Computed values

Q: What does HSE06 on r²SCAN geometries give for an O atom (bonded to 3 In and 1 Zn; 2.69 Å from the defect) at an O vacancy holding two H (charge 0; as two H on metals; the missing O was bonded to 3 In and 1 Ga; nearest metals Ga at 1.9 Å, In at 2.3 Å, In at 2.4 Å, In at 2.8 Å and In at 3.6 Å) in low-density a-InGaZnO4 model with ρ = 5.53 g·cm⁻³ (remark: such values missed their lab check; a learned potential made the glass; includes a lasting rearrangement of the glass)?
A: The nuclear quadrupole coupling constant C_Q of ¹⁷O is 3.51 MHz.